Calculated properties

Crystal; Space group; System; Theory; Remark; Magnetic moment [μB per atom]
PrRhNiPbSb; P4/nmm; -; PBEsol+SOC; -; 0.45
Fe2Mn2Ge2N; C2/m; -; MS-PBEl; -; 1.07
Sr2FeIr4Ge3; P-4m2; -0.75% uniaxial strain along [110]; DFT-PBEsol; -; 0.31
intermetallic MnNi2Al; P4/mmm; -; DFT (LDA); -; 1.01
Pu4As3P; Pm-3m; biaxial ε∥ = +1.5%, (001) plane; DFT-HSE06; doubtful: the cells may be in different spin or electronic states, so their differences needn't come from the stated change; 2.49
intermetallic MnPd6Au2; C2/m; -; DFT (LDA); -; 0.53
intermetallic Fe2Co3Ga; P-3m1; biaxial ε∥ = +1%, (0001) plane; DFT-r2SCAN; -; 1.67
TiNa2FCl4; P4/mmm; -; DFT-r2SCAN; -; 0.12